formula; symmetry; case; functional; remark; result
asymmetric Σ3 [1-10] tilt boundary with (110) and (114) boundary planes in IrAl with the CsCl structure; -; -; r2SCAN; not checked against measurements; "grain-boundary energy, γ_GB 1.293 J m-2; excess volume per unit area 0.48 angstrom"
the reaction SiCl(CH3)2* → SiClCH3* + CH3* on Ru(0001); -; -; RPBE//rev-vdW-DF2; not checked against measurements; reaction energy E_rxn, non-interacting separate adsorbates -0.23 eV
gaseous WHF4; -; name: tetrafluorohydridotungsten; ωB97X-D3(BJ); -; "least positive Hirshfeld spin population of any fluorine atom 0.00; maximum Hirshfeld net spin (α − β) at any one fluorine centre 0.10"
bare Mo(110) surface; -; ordered monolayer of the phosphonic acid C4H11O3P (R-PO(OH)2 → RPO3H* + ½ H2, R = butyl), grafting density 4.09 molecules/nm², 2 per simulation cell; rev-vdW-DF2; "this kind of calculation missed its lab check; such tilts were far too large"; mean chain tilt from the substrate normal 46 degrees
free pair of neutral magnesium and lanthanum atoms; -; lowest-energy state found, with respect to the isolated atoms; scalar-relativistic PBE0; not checked against measurements; "interaction energy at a separation of 2 Å 4.412 eV; interaction energy at a separation of 2.2 Å 2.118 eV; interaction energy at a separation of 2.4 Å 0.786 eV; interaction energy at a separation of 2.6 Å 0.065 eV; interaction energy at a separation of 2.8 Å -0.301 eV"
α-cristobalite SiO₂ (101) with silanol number α_OH = 4.9 nm⁻² (single silanols); -; "Si atom (in C4H12NSi; bonded to 2 H and N, and to O of the surface) of the adsorbed product of the step O-H* + SiH2(NEt2)2 → O-SiH2(NEt2)* + HNEt2, adsorbed at a surface density of 0.61 × 10¹⁴ per cm²"; r²SCAN+rVV10; the product may have lower forms; "interatomic distance between bonded Si and H atoms 1.48 angstrom; interatomic distance between bonded Si and N atoms 1.75 angstrom; d(Si–O_surf) 1.63 angstrom; perpendicular height above the outermost heavy atom of the adsorbate-free substrate 1.6 angstrom"
aqueous cleavage of the Si-H bond of Si-H at a corner of a ten-atom cage cut from silicon and capped with H, as on a (111) face (a cluster model of silicon) by HF2⁻; -; 3 additional explicit H₂O, etchant at 1 mol L⁻¹, associative reaction path; PBE0-D3(BJ)/SMD//B3LYP-D4; this method missed its lab check; "complexation free energy at 25 °C (reactant complex minus separated reactants) 30.5 kJ/mol; first transition-state Gibbs energy referenced to infinitely separated reactants (silicon–fluorine bond formation and 2 hydrogen transfers, 25 °C) 76.5 kJ/mol; free energy of the adduct intermediate relative to the isolated reactants at 25 °C 67.8 kJ/mol; G_rel of the second TS (Si–H bond rupture with H transfer, 25 °C, zero at the isolated reactants) 121.0 kJ/mol; relative free energy of the product complex (PC) at 25 °C, with the sum of the isolated reactants set to zero 10.2 kJ/mol"
free pair of neutral potassium and tin atoms; -; lowest-lying state found, central collision (b = 0), energy in the centre-of-mass frame; scalar-relativistic MP2; not checked against measurements; "minimum internuclear distance at a collision energy of 1000 eV 0.599 angstrom; minimum internuclear distance at a collision energy of 3000 eV 0.4052 angstrom"
gaseous GeBr3I; -; name: tribromoiodogermane; CCSD(T)//ωB97X-D3(BJ); "not checked against measurements; probably a little low, as the bonds to iodine come out too short"; "electron affinity (vertical) 1.35 eV; vertical photodetachment energy of the anion 3.18 eV"
Si(100)-(2×1) with one NH₂ and one H on each dimer (NH₂ all on the same side of the row) and adsorbed HfCl₄; -; molecular adsorption, coverage 0.85 nm⁻²; ωB97M-V//r²SCAN+rVV10; not checked against measurements; adsorption energy, negative when adsorption is favourable -2.06 eV
gaseous [RhCl(CO)2]2; -; -; PBE0-D3(BJ); -; "electric dipole moment 0.00 D; HOMO energy, E_HOMO -7.52 eV; computed frontier orbital energy gap 5.08 eV; zero point energy 100.3 kJ/mol; standard molar entropy S°_m(298 K) 508 J/(mol K); harmonic frequency of the strongest IR band 2131 cm⁻¹"
amorphous InGaZnO4 (cooled at 3 K/ps); -; "O atom (bonded to 1 Ga and 2 Zn; to 1 Ga and 3 Zn without the defect; 1.88 Å from the defect) at interstitial H (charge -1; as a hydroxyl; nearest metals Ga at 2.4 Å, In at 2.5 Å, Zn at 2.6 Å, In at 2.6 Å and Ga at 3.5 Å)"; LAK on r²SCAN geometries; "such values missed their lab check; a learned potential made the glass; metals trap two of the electrons, and in HSE06 such forms are almost never as stable as charge +1; includes a lasting rearrangement of the glass"; ¹⁷O quadrupole coupling constant (C_Q) -4.69 MHz
amorphous Ga-Zn-O with Ga:Zn = 2:1; -; "O atom (bonded to 2 Ga and 1 Zn; 2.89 Å from the defect) at an O vacancy (charge 0; the missing O was bonded to 3 Ga; nearest metals Ga at 1.4 Å, Ga at 1.6 Å, Ga at 2.3 Å, Ga at 3.4 Å and Zn at 3.4 Å)"; LAK on r²SCAN geometries; "such values missed their lab check; a learned potential made the glass"; ¹⁷O quadrupole coupling constant (C_Q) 5.21 MHz
gaseous Pt(CO)2(NH3); -; name: amminedicarbonylplatinum; ωB97M-V//ωB97X-D3(BJ); -; change in cation energy upon geometry optimization from the neutral structure -1.13 eV
surface reaction CH₃NCH₂O_ads → CH₃NCH₂_ads + O_ads on single-crystal Cu(111); -; -; optB88-vdW//rev-vdW-DF2; not checked against measurements; reaction energy E_rxn, non-interacting separate adsorbates 0.19 eV
polar orthorhombic (Pca21) Hf0.5Zr0.5O2 with Ta on 3.12% of the cation sites and N on 1.56% of the anion sites; -; stress-free, one quasi-random Zr16Hf15TaO63N cell, lowest unconstrained path found for polarization reversal in 32 formula units; HSE06 on r²SCAN+rVV10 geometries; -; computed band gap (at the transition state) 5.05 eV
Sc₃As₂; Pnma, no. 62; r2SCAN-relaxed structure, b < a < c; HSE06; -; "G/A (ballistic) across (001) 0.159 ×10¹⁵ S/m²; G/A (ballistic) across (100) 0.123 ×10¹⁵ S/m²; G/A (ballistic) across (010) 0.351 ×10¹⁵ S/m²; G/A (ballistic) across (110) 0.314 ×10¹⁵ S/m²; G/A (ballistic) across (101) 0.137 ×10¹⁵ S/m²; G/A (ballistic) across (011) 0.343 ×10¹⁵ S/m²"
reaction AlH(N(CH3)3)* → Al(N(CH3)3)* + H* on Al-terminated Al3Ta(110); -; -; harmonic transition-state theory on optB88-vdW//rev-vdW-DF2; "the same calculation in rev-vdW-DF2 missed its lab check on barriers; the saddle has no imaginary mode on a rigid slab"; "200 °C forward rate constant, log10(k/s⁻¹) 8.2; 300 °C forward rate constant, log10(k/s⁻¹) 9.0; 400 °C forward rate constant, log10(k/s⁻¹) 9.6; log10 of the reverse reaction rate per site in s⁻¹ at unit coverages and 300 °C 12.0"
pre-reaction complex of the gas-phase oxidative addition Pt(CH₃)₂ + HCl → PtH(CH₃)₂Cl; -; multiplicity = 1; ωB97M-V//ωB97X-D3(BJ); not checked against measurements; H_rel (298 K, separated reactants as zero) -34.4 kJ/mol
rhombohedral YOF; R-3m; S on O's site, with the pure elements as reservoirs; rev-vdW-DF2 with HSE06 band edges; not checked against measurements; "E_form (E_F at midgap) 4.72 eV; most stable charge state with the Fermi level at midgap 0.00 e"
layered hexagonal (held flat) Al0.75Sc0.25N with Y on 2.08% of the cation sites; -; stress-free, one quasi-random Al35Sc12YN48 cell; r²SCAN+rVV10; not checked against measurements; "cell parameter a 3.410 angstrom; unit-cell parameter c 4.268 angstrom"
surface decomposition of SiHCl₃* to SiHCl₂* + Cl* on the Si termination of tetragonal-phase MoSi₂(112); -; -; harmonic transition-state theory on RPBE//rev-vdW-DF2; -; "log10 of the reverse reaction rate per site in s⁻¹ at unit coverages and 300 °C -5.3; log10 of the probability of reaction per surface impingement from the gas at 300 °C -12.8"
(Y, Ta)-codoped t-Hf₀.₅Zr₀.₅O₂ (P42/nmc) with dopants on 6.25% and 6.25% of cation sites, respectively; -; lattice-matched to the polar phase's (001) plane under -2% biaxial strain, own minimum-energy orientation, cation disorder from a single Hf₁₄Zr₁₄Y₂Ta₂O₆₄ SQS; LDA; "the same calculation in r2SCAN+rVV10 missed its lab check; functionals disagree widely"; "average low-frequency dielectric constant at constant strain 39.2; through-thickness static dielectric constant κ at constant strain, for a film with its fourfold axis along the normal 24.5; smallest principal static relative permittivity, strain-clamped 24.3; median principal value of the static relative permittivity tensor, constant strain 42.2; highest principal component of the static clamped-strain permittivity 51.1"
reaction Al(N(CH3)2)3* → Al(N(CH3)2)2* + N(CH3)2* on Al-terminated θ-CuAl2(001); -; -; optB88-vdW//rev-vdW-DF2; this method puts whole depositions too far uphill; reaction energy E_rxn, non-interacting separate adsorbates 0.06 eV
cubic SrTiO₃; Pm-3m, no. 221; Sr-site Ru (Ru_{Sr}); HSE06; -; "ZPL (h⁺ capture at q = +1) 1.78 eV; relaxation energy E_rel (hole capture, initial charge +1) 0.89 eV; average phonon energy for hole capture in charge state +1 69 meV; Huang–Rhys factor (lower bound) for hole capture in the +1 charge state 13.0; classical barrier for nonradiative hole capture in charge state +1 0.22 eV; PL peak position for radiative hole capture by the +1 charge state 0.88 eV"
gas-phase ion-pair formation e⁻ + AlEt3 → AlEt2⁺ + C2H5⁻ + e⁻; -; -; CCSD(T)//ωB97X-D3(BJ); not checked against measurements; minimum energy thermochemically required for the reaction at 0 K 9.58 eV
free pair of neutral barium and rhenium atoms; -; lowest-energy state found, with respect to the isolated atoms; scalar-relativistic MP2; not checked against measurements; "interaction energy at a separation of 0.4 Å 8789.7 eV; interaction energy at a separation of 0.8 Å 828.9 eV; interaction energy at a separation of 0.9 Å 512.8 eV; interaction energy at a separation of 1 Å 323.5 eV; interaction energy at a separation of 1.1 Å 205.3 eV"
adatom-bearing Rh(111); -; reaction Rh* + 2 HCOOH(g) → Rh(HCOO)2(g) + H2(g) at the added Rh atom (originally bonded to 3 Rh), 1.55 nm² supercell; r²SCAN+rVV10; "not checked against measurements; r2SCAN+rVV10's magnetism here may be an artefact"; energy change of the overall reaction per etched atom 1.40 eV
uncovered (111) face of CoSi₂ with a terminal silicon–cobalt–silicon trilayer; -; O atom (bonded to C, and to Si of the surface) of intact adsorbed Mo(CO)6, adsorbed at a surface density of 0.91 × 10¹⁴ per cm²; r²SCAN on r²SCAN+rVV10 geometries; at best metastable, as a reacted form is lower; "ground-state Bader charge of O -1.33 e; O Bader charge (core-hole state, incl. hole charge) -0.84 e; ΔN_Bader of the adsorbate (core-hole state minus ground state, overestimates charge transfer) 0.83"
4H-SiC; -; Si-site Sc complexed with H in an interstitial position (Sc_{Si}–Hᵢ), 4H polytype, charge 0, Cs symmetry, local vibrational mode: the highest of 4, mainly a stretch of C-H; r2SCAN; -; "anharmonic fundamental wavenumber without mode coupling 2996 cm⁻¹; anharmonic first-overtone frequency 5852 cm⁻¹; anharmonic fundamental ν_01 after H → D isotopic substitution 2223 cm⁻¹; anharmonic H/D frequency ratio 1.348; relative frequency shift due to anharmonicity Δν_anh/ν_harm -4.4 %"
Si,C-codoped wurtzite AlN with 2.08% of the cation sites occupied by Si and 2.08% of the anion sites by C; -; zero stress, one Al₄₇SiCN₄₇ special quasirandom structure (SQS), single-domain; LDA; not checked against measurements; "piezoelectric modulus e33 1.65 C/m²; piezoelectric modulus e31 -0.66 C/m²; piezoelectric modulus e15 -0.36 C/m²; e31,f piezoelectric coefficient of a substrate-clamped film -1.16 C/m²"
Ge; Fd-3m, no. 227; V on Ge's site at the intrinsic stacking fault on (111), q = +1; r²SCAN (VASP); the charge may not stay on the guest; "net atomic charge of V from Bader analysis, site nearest the fault plane 1.0 e; minimum V–Ge separation for the site nearest the fault plane 2.485 angstrom; V off-site displacement (site nearest the fault plane) 0.04 angstrom; Bader charge on V in the bulk-like region far from the fault 1.0 e; d_min(V–Ge) far from the fault 2.468 angstrom; distance of the V atom from its ideal site in the bulk-like region far from the fault 0.00 angstrom"